DFT results

- a bilayer of PtSSe (Se-Pt-S from the bottom) on SnS2 in AbC BcA stacking, sites lettered from the bottom, anions in capitals, strained to a common lattice: rev-vdW-DF2 with spin-orbit coupling (remark: not checked against measurements) valence band maximum with respect to the top-side vacuum level, at 0.41 of the Γ→K distance -6.425 eV, layer-resolved VBM weight (layer 1, numbered bottom to top) 1 %, layer-resolved VBM weight (layer 2, numbered bottom to top) 99 %, conduction band minimum at M relative to the top vacuum level -6.074 eV, layer 1 character of the conduction-band minimum (bottom layer = 1) 96 %, layer 2 character of the conduction-band minimum (bottom layer = 1) 4 %